| formula | case | method | remark | quadrupole coupling C_Q of ¹⁷O [MHz] | field-gradient asymmetry η |
|---|---|---|---|---|---|
| amorphous InGaZnO4 | O atom (bonded to 2 In, 1 Ga and 1 Zn; 2.77 Å from the defect) at an O vacancy holding one H (charge +1; as H on metal; the missing O was bonded to 3 In; nearest metals In at 2.0 Å, In at 2.1 Å, In at 2.3 Å, Zn at 3.1 Å and In at 3.1 Å) | DFT (r2SCAN) | such values missed their lab check; a learned potential made the glass | -2.11 | 0.47 |